HSE06 on r²SCAN+rVV10 geometries run on antipolar orthorhombic HfO2 (Pbca) with 3.12% of the cations replaced by La and 1.56% of the anions by H, fully relaxed Hf31LaO63H supercell, one special quasi-random structure (remark: not checked against measurements) finished: energy relative to the polar Pca21 phase = -10.0 meV per formula unit